r2SCAN ΔSCF on r2SCAN+rVV10 geometries run on α-cristobalite SiO2(101) with OSiMe3 and OH coverages of 2.4 and 2.4 nm⁻², O atom (in O3; bonded to 2 O) of reacted O3 (turned into CH3O3 (with CH3 from the slab, on Si)), coverage 0.61 per nm² (remark: not checked against measurements; one of several forms of this termination; other products may be lower) finished: initial-state term of ΔEB(O 1s) relative to O bonded to O in gaseous O3 = -0.15 eV
DFT (PBEsol) run on isolated Ru adatom on W(110) with 25% Ir in the top layer (remark: the same calculation in r2SCAN+rVV10 missed its lab check on metal adatoms; the added element's arrangement is assumed) finished: adsorption energy relative to the free atom (negative = bound) = -7.400 eV
optB88-vdW//rev-vdW-DF2 run on SiH3SiH2 on Si-terminated CoSi2(111) with 3.6 preadsorbed CO per nm², 1.12 nm² cell (remark: the same calculation in rev-vdW-DF2 missed its lab check on clean surfaces) finished: formation energy ΔEf with respect to gaseous SiH4 and H2 = -0.62 eV
r2SCAN+rVV10 run on a free-standing (010) film of 6 cation layers cut from antipolar orthorhombic (Pbca) Hf0.5Zr0.5O2, indexed on a 10.0 × 5.2 × 5.1 Å cell, Hf and Zr in alternate planes, at -3% biaxial strain, bare (remark: this method missed its lab check) finished: deviation of the cation interplanar spacing d_1,2 from its bulk value (planes indexed from the surface, averaged over the two film surfaces) = 0.2 %, deviation of the cation interplanar spacing d_2,3 from its bulk value (planes indexed from the surface, averaged over the two film surfaces) = 0.5 %, deviation of the cation interplanar spacing d_3,4 from its bulk value (planes indexed from the surface, averaged over the two film surfaces) = -0.2 %
HSE06-D3(BJ)//r2SCAN+rVV10 run on a-Si3N4 with 4.3 NH2/nm² and 4.3 NH/nm², reaction [CH3O3S]* + MoO2Cl2 → Cl* + [CH3O3S]MoO2Cl at a full inhibitor layer of methanesulfonic acid (bound by MeSO3H + NH2* → CH3SO3* + NH3; 3.4 per nm²), 1.16 nm² cell (remark: not checked against measurements; from a constrained structure, not a true saddle; its edge-sharing tetrahedra may be unusually reactive; one patch of a glass that a learned potential made; the slab has a lower form) finished: transition-state energy relative to the separated reactants = 1.56 eV, surface reaction barrier starting from the adsorbed state = 2.45 eV
r2SCAN meta-GGA run on Li2RhAl (F-43m, No. 216) (remark: not checked against measurements) finished: open-sheet share of the Fermi surface area = 54 %, Sh,closed/SFS (area ratio, closed hole pockets to total Fermi surface) = 37 %, contribution of closed electron sheets to the total Fermi surface area = 10 %
rev-vdW-DF2 run on Ru(10-11) with adsorbed CH3N finished: d_min(N–Ru), adsorbate N to surface Ru = 2.02 Å, r(C–H) within the adsorbate = 1.10 Å, r(C–N) within the adsorbate = 1.46 Å
r2SCAN meta-GGA run on AlN, silicon atom occupying an aluminum lattice site complexed with a germanium atom occupying an aluminum lattice site, in its lowest form at each charge (remark: the pair may not be bound; not checked against measurements) finished: lowest diagonal component of the elastic dipole tensor in its principal axes, for charge state +2 and a Fermi level at the valence band edge (positive if it swells the crystal) = -10.0 eV, P2 (principal elastic dipole components ordered P1 ≤ P2 ≤ P3, positive = expansive), q = +2, EF = E_VBM = -9.8 eV, maximum eigenvalue of the elastic dipole tensor Pij for q = +2 and EF = E_VBM (positive = expansive) = 10.0 eV
HSE06 (relaxed in HSE06) run on interstitial H in a-InGaZnO4 at a reduced density of 5.53 g/cm³, 168-atom sample no. 3, Fermi level at the conduction band minimum, against ½H2 (remark: a learned potential made the glass; not checked against measurements; includes a lasting rearrangement of the glass) finished: minimum E_form over sites (q = -1, hydroxyl next to 2 trapped electrons) = -0.04 eV
RPBE on r2SCAN geometries run on Ir (Fm-3m, No. 225), Ir-site Pd at the (111) ISF (remark: not checked against measurements) finished: segregation energy at the site closest to the fault plane (negative = bound) = -0.120 eV
ωB97M-V//ωB97X-D3(BJ) run on anion dissociation (SF3Cl⁻ → SF3⁻ + Cl, gas phase) (remark: not checked against measurements) finished: ΔE_diss(0 K) = 1.69 eV
r2SCAN meta-GGA run on non-crystalline Ga-Zn oxide of metal composition Ga:Zn = 1:1, Zn atom (bonded to 4 O; 3.78 Å from the defect) at an O vacancy holding one H (charge +1; as H on metal; the missing O was bonded to 2 Ga and 2 Zn; nearest metals Zn at 1.6 Å, Zn at 1.9 Å, Ga at 3.1 Å, Zn at 3.1 Å and Ga at 3.2 Å) (remark: not checked against measurements; a learned potential made the glass; includes a lasting rearrangement of the glass; without the cell's charged background, about 0.2 eV higher per unit of positive charge; with the core hole its sign may differ) finished: initial-state Zn 1s core-level binding energy shift relative to the Zn average in the defect-free film = 0.03 eV, change in the atom's initial-state Zn 1s binding energy on introducing the defect = -0.08 eV
ωB97M-V//r2SCAN+rVV10 run on ZnEt2 adsorbed on bare α-Al2O3(0001), coverage 0.73 per nm², reacted: split into ZnC2H5 (on O) and C2H5 (on Al), 1 Zn-C bond opened (remark: not checked against measurements; other products may be lower) finished: adsorption energy with surface reaction, referenced to the gas-phase molecule (exothermic negative) = -2.59 eV
r2SCAN+rVV10 run on Si0.5Ge0.5(100)-(2×1) with its dimer atoms each bearing one H, etch step (*Ge)(*Si)SiF2 + HF(g) + H2O(g) → (*Si)SiF3 + *GeH + H2O(g) (HF breaking the Si-Ge back bond, with H2O as the proton's relay; once the site has reacted with 1 HF), at a site where one Si atom starts bonded to F at 1.60, F at 1.60, Si at 2.35, Ge at 2.38 Å, 1.22 nm² cell (remark: one random arrangement of the alloy) finished: new silicon–fluorine bond length in the product = 1.58 Å, new germanium–hydrogen bond length in the product = 1.54 Å
r2SCAN meta-GGA run on amorphous In-Ga-Zn oxide (In:Ga:Zn = 2:2:1), O atom (bonded to 2 In, 1 Ga and 1 Zn at 1.93 to 2.30 Å), defect-free, quenched sample 6 (remark: such values missed their lab check; a learned potential made the glass) finished: ¹⁷O quadrupolar coupling constant C_Q = 2.14 MHz, η (EFG) = 0.44
HSE06 (partly with r2SCAN force constants) + T-matrix and Boltzmann transport run on beta-Ga2O3 (C2/m, No. 12), antimony atom occupying a gallium lattice site, octahedral Ga site, neutral, 1e20 defects/cm³, 300 K, relaxation-time approximation (remark: the same calculation in r2SCAN missed its lab check) finished: vibrational frequency below which modes carry 50% of the phonon heat flux = 2.2 THz, phonon mean free path at 50% cumulative thermal conductivity = 56 nm